bare Si(100) slab with buckled Si–Si dimers in p(2×2) periodicity, reaction PCl3 → PCl2* + Cl*, 1.18 nm² of surface per supercell
functional: rev-vdW-DF2//r2SCAN+rVV10
remark: not checked against measurements
reaction energy (from the separated reactants to the adsorbed products): -2.98 eV

tetragonal PbTiO3 (P4mm), Cr on Ti's site
functional: HSE06
remark: a further charge may be stable; this method missed its lab check
highest stable charge: 1 e
lowest stable charge: -1 e

Si–O bond cleavage in Si(OH)₂F-OSi(OH)₃ (SiO₂ cluster model) by HF with HCl in aqueous solution, associative route in 1 M pre-associated etchant with 3 extra explicit solvent waters
functional: PBE0-D3(BJ)/SMD//B3LYP-D4
remark: this method missed its lab check
Gibbs energy of the reactant complex relative to the separated reactants (25 °C): 6.2 kJ/mol
Gibbs energy of the first transition state relative to the separated reactants (Si-F forms and H transfer, 25 °C): 37.5 kJ/mol
Gibbs energy of the first intermediate relative to the separated reactants (adduct, 25 °C): 25.5 kJ/mol
Gibbs energy of the second intermediate relative to the separated reactants (adduct, 25 °C): 23.8 kJ/mol
Gibbs energy of the third transition state relative to the separated reactants (Si-O breaks, 25 °C): 33.9 kJ/mol
Gibbs energy of the product complex relative to the separated reactants (25 °C): 2.4 kJ/mol

low-density a-InGaZnO₄ model with ρ = 4.75 g·cm⁻³, O atom (bonded to 2 Ga and 1 Zn at 1.85 to 2.00 Å), defect-free quenched configuration #6
functional: r2SCAN
remark: such values missed their lab check; a learned potential made the glass
quadrupole coupling C_Q of ¹⁷O: 4.80 MHz
field-gradient asymmetry η: 0.66

the reaction SiH4* + Cl* → SiH3* + HCl* on Si-terminated tetragonal MoSi2(112)
functional: rev-vdW-DF2
remark: not checked against measurements
reaction energy (each species adsorbed separately): 0.67 eV

Ru(0001), with a quarter layer of O in hcp hollows (2×2), O atom (in Cl3OW; bonded to W) of reacted WOCl4 (split into Cl3OW (on O and Ru) and Cl (on Ru)), coverage 0.99 per nm²
functional: PBEsol ΔSCF on r2SCAN+rVV10 geometries
remark: its lab check passed, but had no case like this; other products may be lower
core-level O 1s binding energy (from the Fermi level, calibrated to one measured line): 530.24 eV

gas-phase reaction e + CCl₂Br₂ → CCl₂Br + Br⁺ + 2e
functional: r2SCAN-D4//ωB97X-D3(BJ)
thermochemical threshold energy at 0 K: 13.90 eV

(101)-oriented α-cristobalite SiO₂ with a single-silanol surface concentration of 4.9 × 10¹⁴ cm⁻², Hf atom (in Cl3H2HfO3Si; bonded to 3 O, and to 2 O of the surface) of the adsorbed product of the step Hf-O-H* + SiCl4 → Hf-O-SiCl3* + HCl (earlier: HfCl4 binds at O-H and loses Cl as HCl, then H2O replaces the grafted group's Cl with OH, releasing HCl (three times)), θ = 0.61 nm⁻²
functional: PBEsol ΔSCF on r2SCAN+rVV10 geometries
remark: its lab check passed, but had no case like this; its calibration, in a metal, may not carry over; the product may have lower forms; less sure for a transition metal in a compound
core-level Hf 4f7/2 binding energy (from the vacuum level of the adsorbate-free surface, calibrated to one measured line): 22.61 eV

dissociative attachment process e + SiHCl₃ → Cl⁻ + SiHCl₂ in the gas phase
functional: B2GP-PLYP-D3(BJ)//ωB97X-D3(BJ)
remark: not checked against measurements
thermochemical threshold energy at 0 K: 1.14 eV

removal of one chlorine atom from an isolated FeCl₂(CO)₄ molecule to leave FeCl(CO)₄
functional: r2SCAN-D4//ωB97X-D3(BJ)
remark: not checked against measurements; the double hybrid and the other functionals disagree
bond dissociation energy at 0 K: 2.33 eV

an isolated pair of neutral O and Ir atoms, lowest electronic state found, head-on collision, by centre-of-mass energy
functional: scalar-relativistic LDA
remark: not checked against measurements; lacks spin-orbit coupling, which matters here
distance of closest approach (at 1 eV): 1.282 Å
distance of closest approach (at 3 eV): 1.253 Å
distance of closest approach (at 10 eV): 1.179 Å
distance of closest approach (at 30 eV): 1.054 Å
distance of closest approach (at 100 eV): 0.865 Å

t-HfO₂ (P42/nmc), in-plane lattice fixed to the polar phase's (111) plane at +1% biaxial strain, most stable orientation of this phase
functional: HSE06 on r2SCAN+rVV10 geometries
remark: not checked against measurements
computed band gap: 6.37 eV